DFT results

crystal, symmetry, case, theory, remark, result
amorphous HfO2 with 6.7 OH per nm², -, "reaction O-H* + HfCp(NMe2)3 → O-Hf(C5H5)(NMe2)2* + HNMe2 (HfCp(NMe2)3 = (cyclopentadienyl)tris(dimethylamido)hafnium) at a full inhibitor layer of methanesulfonic acid (bound by MeSO3H + OH* → CH3SO3* + H2O; 4.2 per nm²), 1.19 nm² cell", optB88-vdW//r2SCAN+rVV10, not checked against measurements; a higher saddle may lie on the way; an unconfirmed saddle; one patch of a glass that a learned potential made, "TS energy relative to separated reactants 1.85 eV; reaction barrier from the adsorbed state 2.84 eV; ETS(inhibited) − ETS(uninhibited), each at its best site 3.58 eV"
single Ni atom on freestanding monolayer h-BN with a divacancy, -, -, rev-vdW-DF2 on r2SCAN+rVV10 geometries, not checked against measurements; leaving the opening costs more, penetration barrier through the sheet from the landing site 0.27 eV
H-terminated Ge(100)-(2×1) with one H per dimer atom, -, "reaction Ge-H* + Hf(NEtMe)4 → Ge-Hf(NEtMe)3* + HNEtMe (ligand exchange on a hydrogen-ended surface), 1.28 nm² cell", r2SCAN+rVV10, -, "d_Hf-Ge (new bond, final state) 2.79 Å"
F_O in a-In2O3, -, "at an O site originally bonded to In at 2.06 Å, In at 2.13 Å, In at 2.21 Å, In at 2.44 Å", DD-PBE0, a learned potential made the glass; not checked against measurements; one site in one model, "V_O filling energy per ½F2 (charge 0 vacant, +1 occupied, εF at the CBM, negative if energy is released) -4.10 eV"
CHNC on Co/Si-terminated CoSi(100), -, -, rev-vdW-DF2, -, adsorbate net charge from Bader charge analysis -1.09 e; ΔΦ upon adsorption (1 adsorbate per 1.17 nm²) 0.12 eV; top harmonic vibrational frequency of the adsorbed species 2986 1/cm
gas-phase reaction GaCl2(NHEt) → GaHCl2 + HN=CHMe, -, -, CCSD(T)//PBE0-D3(BJ), not checked against measurements, enthalpy of activation at 298 K (one step) 163.9 kJ/mol
α-In2Se3-like monolayer Ga2Se3, -, "at +2% biaxial strain, uniform polarization reversal at fixed lattice, starting with the fourfold metal below and sixfold above, s is the path length over all atoms", r2SCAN+rVV10, not checked against measurements, electrostatic potential offset of the upper vacuum from the lower vacuum at path coordinate s = 0.29 Å -1.19 V; electrostatic potential offset of the upper vacuum from the lower vacuum at path coordinate s = 0.58 Å -1.08 V; electrostatic potential offset of the upper vacuum from the lower vacuum at path coordinate s = 0.88 Å -0.91 V; electrostatic potential offset of the upper vacuum from the lower vacuum at path coordinate s = 1.13 Å -0.73 V; electrostatic potential offset of the upper vacuum from the lower vacuum at path coordinate s = 1.48 Å -0.50 V; electrostatic potential offset of the upper vacuum from the lower vacuum at path coordinate s = 1.74 Å -0.35 V
reaction AlCl(NH2)(g) → Al(NH2)(g) + Cl(g), -, -, r2SCAN-D4//ωB97X-D3(BJ), not checked against measurements, dissociation energy at 0 K 3.63 eV
gaseous AsOBr3⁺, -, "doublet, cation of: tribromooxoarsenic", ωB97X-D3(BJ), -, minimum Hirshfeld spin population on any Br atom 0.00; max. Hirshfeld spin on any one Br atom 0.08
"rs-MgO (16-f.u. supercell, 4 Mg replaced with Be)", -, "one quasi-random cell, (111) film clamped to the lattice of NbN, space group P1, pseudocubic axes a ≤ b ≤ c, single domain at 0 K and fixed strain", GGA-PBEsol, "not checked against measurements; the rock-salt cell is probably only metastable; the rock-salt cell is far from its ideal form; for one orientation of the dopants; r2SCAN+rVV10 misses the rise in permittivity seen in real (Be,Mg)O films", large-signal out-of-plane permittivity over ±1 MV/cm 13.8; out-of-plane induced polarization at 1 MV/cm (stiffer sense) 1.11 μC/cm2; electrostatic energy density stored at 1 MV/cm in the dielectrically stiffer direction along the film normal 0.55 J/cm³
reaction Ir(C2H4)(Cp)* → Ir(Cp)* + C2H4* on Ir(111), -, -, r2SCAN+rVV10//rev-vdW-DF2, "the same calculation in rev-vdW-DF2 missed its lab check; the barrier may be far too high, as the path may not begin at the reactant's lowest pose", reaction barrier measured from the adsorbed reactant 1.09 eV
gas-phase dissociative electron attachment e⁻ + Si(nPr)Cl → SiCl⁻ + nPr, -, -, B2GP-PLYP-D3(BJ)//ωB97X-D3(BJ), not checked against measurements, thermochemical threshold at 0 K 1.74 eV
H2 on O-precovered Mo(110) (10.7 O/nm²), -, 1.12 nm² cell, rev-vdW-DF2, the layer has a lower arrangement that the search missed, "adsorbate net charge from Bader charge analysis -0.07 e; work function change upon adsorption, ΔΦ -0.09 eV; top harmonic vibrational frequency of the adsorbed species 2989 1/cm"
ZrO2 (amorphous), -, "reaction Zr-O + HCl → Zr-Cl + H-O of one molecule with one Zr-O bond, at one 2 Å bond picked for a low transition state, with the attacked Zr bonded to 6 O, and the leaving O to 2 Zr at an angle of 146° to the bond", r2SCAN+rVV10, not checked against measurements; a learned potential made the glass; other bonds change too; the search is unsure in glasses with a metal, energy of the unreacted molecule adjacent to the bond vs. the isolated molecule and guest-free glass 0.81 eV
the reaction CH3NCH2* → CH3NCH* + H* on Al-terminated Al3Ti(110), -, -, RPBE//rev-vdW-DF2, not checked against measurements, ΔrE for separately adsorbed species 0.29 eV
a-InGaZnO4, -, "H atom (of a hydroxyl; nearest O at 0.985 and 1.75 Å; its O has In at 2.13 Å (which has 5 O), In at 2.17 Å (6 O)) at an O vacancy holding two H (charge 0; as one H on metal and a hydroxyl; the missing O was bonded to 3 In; nearest metals In at 2.0 Å, In at 2.1 Å, In at 2.3 Å, Zn at 3.0 Å and Zn at 3.2 Å)", HSE06 on r2SCAN geometries, "such values missed their lab check, which had only other elements; a learned potential made the glass; it may ionize in a larger cell; includes a lasting rearrangement of the glass", C_Q(²H) 0.229 MHz; EFG asymmetry parameter η 0.04
the reaction Cu(hfac)2* → Cu(CF3C(O)CC(CF3)O)(hfac)* + H* on Al-terminated θ-CuAl2(001) precovered with 3.8 CH3 per nm², -, "1.83 nm² cell, hfac: hexafluoroacetylacetonate", optB88-vdW//rev-vdW-DF2, the same calculation in rev-vdW-DF2 missed its lab check on clean surfaces' barriers; the surface itself rearranges; the search may have missed a lower arrangement of the layer, transition-state energy relative to the gas-phase reactant -3.82 eV
(2×1)-reconstructed Si(001) with all other surface sites left bare, -, "band of the bend of GeH bonded to three Si (4 modes per cell) at the reacting site before the step H* + H* → H2(g) (at neighbouring atoms of two dimers in one row (Ge-H and Ge-H)), 2.4 nm² cell", r2SCAN+rVV10, "not checked against measurements; this method's intensities are noisy on Si and Ge, and weak ones by twofold or more", infrared intensity per cell for polarization perpendicular to the surface 0.1 km/mol
cubic W, Im-3m, "coherent twin boundary with (112) as the twin plane, under 3% tensile strain along the plane's normal, counting the work against that constant stress", RPBE on r2SCAN geometries, not checked against measurements, fault energy per unit area 556 mJ/m²
adsorbed AlF(N(CH3)2)3 on the aluminum-terminated (110) surface of Al3Ta, -, -, RPBE//rev-vdW-DF2, the same calculation in rev-vdW-DF2 missed its lab check, "formation energy relative to Al(s), CH4(g), NH3(g), HF(g) and H2(g) 4.14 eV"
atomic carbon adsorbed on tetragonal MoSi2(112) with Si termination, -, -, RPBE//rev-vdW-DF2, the same calculation in rev-vdW-DF2 missed its lab check; the surface itself rearranges, formation energy referenced to gas-phase CH4 and H2 2.59 eV
amorphous oxide with a metal composition of In:Ga:Zn = 4:1:1, -, "O atom (bonded to 3 In and 1 Ga; 3.47 Å from the defect) at an O vacancy (charge +2; the missing O was bonded to 3 In and 1 Ga; nearest metals Ga at 2.1 Å, In at 2.5 Å, In at 2.5 Å, In at 2.6 Å and Zn at 2.8 Å)", HSE06 on r2SCAN geometries, "such values missed their lab check; a learned potential made the glass; the sign means little, as η is near 1", ¹⁷O QCC (C_Q) 1.82 MHz
α-cristobalite SiO2(101) slab with single (Q3) silanols at a coverage of 4.9 nm⁻², -, "I atom (in H2HfI2N; bonded to Hf; one of 2 alike) of the adsorbed product of the step O-HfI3* + NH3 → O-HfI2(NH2)* + HI (earlier: HfI4 binds at O-H and loses I as HI), coverage 0.61 per nm²", r2SCAN on r2SCAN+rVV10 geometries, the product may have lower forms, ground-state QTAIM charge of I -0.54 e; Bader charge of I with the core hole (hole charge included) 0.16 e; adsorbate's uptake of Bader electrons in response to core ionisation (overstates the charge transfer) 0.13; initial-state ΔBE(I 3d5/2) range across like atoms (max − min) 0.25 eV
orthorhombic HfAs2, Pnma, "r2SCAN structure, axes b < a < c", r²SCAN, -, ballistic conductance per unit area across the (001) plane 0.0506 ×10¹⁵ S/m²; ballistic conductance per unit area across the (100) plane 0.0975 ×10¹⁵ S/m²; ballistic conductance per unit area across the (010) plane 0.0701 ×10¹⁵ S/m²; ballistic conductance per unit area across the (110) plane 0.0802 ×10¹⁵ S/m²; ballistic conductance per unit area across the (101) plane 0.0860 ×10¹⁵ S/m²; ballistic conductance per unit area across the (011) plane 0.0688 ×10¹⁵ S/m²